Calculated properties

Calculations on Pb4Cu2Se3S2 (C2/m) with Meep, on r2SCAN with the gap of HSE06 yield a wire-grid extinction ratio at 365 nm of 51.5 dB and a wire-grid transmittance at 365 nm of 54 %.
With DFT (r2SCAN), we obtain for the (01-12) surface of Ag3Au3Ge10P12 (R3m) (remark: may be polar) a surface energy of 0.85 J/m2.
Calculations on TaAlSi(101) (Cmcm, #63) with DFT (r2SCAN) yield a work function of 4.31 eV.
With DFT (r2SCAN), we obtain for Li₂Cu₅S₅ (R3m, #160) a density of 4.34 g/cm³, an energy above competing phases of 11 meV/atom, a cohesive energy of 3.69 eV/atom and a states at Fermi level of 0.67 per eV per atom.
With r2SCAN+U, we obtain for Mg₂MnF₆ (P4₂/mnm, #136) (temperature: 300) a share of the heat-carrying phonons' scattering that is by four-phonon collisions at 300 K by the Boltzmann equation in r2SCAN+U of 8.5 % and a free path beyond which half of the heat is carried at 300 K by the Boltzmann equation in r2SCAN+U of 17.6 nm.
Calculations on Ti₂NbB₆ (C2/m, #12) with DFT (r2SCAN) yield a density of 5.34 g/cm³, an energy above competing phases of -5 meV/atom, a cohesive energy of 6.87 eV/atom and a states at Fermi level of 0.21 per eV per atom.
With Boltzmann equation in PET-MAD, on a structure that the potential relaxed and DFT didn't, we obtain for PtSe (P4₂/mmc, #131) (temperature: 300) a share of the lattice thermal conductivity that is tunnelling between modes at 300 K by the Boltzmann equation in a learned potential of 0.15 %, a share of the heat-carrying phonons' scattering that is by four-phonon collisions at 300 K by the Boltzmann equation in a learned potential of 7.3 %, a free path beyond which half of the heat is carried at 300 K by the Boltzmann equation in a learned potential of 163.3 nm, a lattice thermal conductivity along a at 300 K by the Boltzmann equation in a learned potential of 41.60 W/(m K), a lattice thermal conductivity along b at 300 K by the Boltzmann equation in a learned potential of 41.60 W/(m K) and a lattice thermal conductivity along c at 300 K by the Boltzmann equation in a learned potential of 33.54 W/(m K).
Calculations on ZnZrN₂ (Pna2₁, #33) with DFT (r2SCAN) yield a shear modulus of 43.9 GPa and a Young's modulus of 120 GPa.
With DFT (r2SCAN), we obtain for V₂W(211) (Fd3̄m, #227) a work function of 3.99 eV.
Calculations on ScWC2 (R-3m) with DFT (r2SCAN) yield a magnetic moment of 0.00 μB/atom.
With DFT (r2SCAN), we obtain for PdO₂ (palladium dioxide) (P3̄m1, #164) a bulk modulus of 62 GPa.
With Boltzmann equation in PET-OMat, on a structure that the potential relaxed and DFT didn't, we obtain for GdCuO₂ (R3̄m, #166) (temperature: 300) (remark: without scattering by spins) a lattice thermal conductivity along b at 300 K by the Boltzmann equation in a learned potential of 13.08 W/(m K) and a lattice thermal conductivity along c at 300 K by the Boltzmann equation in a learned potential of 17.32 W/(m K).
With Boltzmann equation in PET-OMat, on a structure that the potential relaxed and DFT didn't, we obtain for Na₂PbNiO₄ (C2/c, #15) (temperature: 300) a share of the lattice thermal conductivity that is tunnelling between modes at 300 K by the Boltzmann equation in a learned potential of 17.13 %, a share of the heat-carrying phonons' scattering that is by four-phonon collisions at 300 K by the Boltzmann equation in a learned potential of 4.3 %, a free path beyond which half of the heat is carried at 300 K by the Boltzmann equation in a learned potential of 67.7 nm, a lattice thermal conductivity along a at 300 K by the Boltzmann equation in a learned potential of 2.92 W/(m K), a lattice thermal conductivity along b at 300 K by the Boltzmann equation in a learned potential of 3.28 W/(m K) and a lattice thermal conductivity along c at 300 K by the Boltzmann equation in a learned potential of 2.97 W/(m K).
With DFT (r2SCAN), we obtain for the (221) surface of Ti3Sn (Cmcm) a work function of 4.09 eV.
Calculations on MoGaAl4 (P6322) with DFT (r2SCAN) yield a bulk modulus of 129 GPa.
Calculations on TlCu4TeSe2 (P4/mmm) with DFT (r2SCAN) yield a bulk modulus of 50 GPa.
Calculations on SbNF₁₀ (P4/n, #85) with r2SCAN+rVV10 yield a magnetic moment of 0.00 μB/atom.
Calculations on cubic magnesium peroxide with r2SCAN+U yield a volume of 9.4 Å³/atom.
Calculations on Mg4RhAu6Ga6 (Im-3m) with DFT (PBEsol) yield a magnetic moment of 0.00 μB/atom.
With r2SCAN+rVV10, we obtain for Li7Mg6Pd6AgSn7 (R3) a formation energy of -0.56 eV/atom.
Calculations on Sr₄Ga₈Ge₁₅(101̄1) (R3, #146) with r2SCAN+rVV10 (remark: may be polar) yield a surface energy of 0.98 J/m2.
Calculations on PdPS (palladium phosphide sulfide) (Pbcn, #60) with HSE06+D3 yield a computed band gap of 1.75 eV. In the lab, it shows a band gap of 1.4 eV (single crystal, 300 to 450 K, thermal gap, twice the activation energy, resistivity vs temperature).
Calculations on wurtzite gallium antimonide (P6₃mc, #186) (temperature: 900, bands: hse06, carriers: electrons, doping: 19) with r2SCAN's bands fitted to HSE06's (with spin-orbit coupling) yield a band gap of the bands used, in HSE06 with spin-orbit coupling of 0.48 eV.
Calculations on CsInSi7Te12 (P1) with hybrid DFT (HSE06) yield a computed band gap of 2.51 eV.